Computed values

- Ca4Sr4Ba5 (P-1, no. 2), substitutional Y on the Sr site, 1 out of 8: BEEF-vdW substitution energy 0.73 eV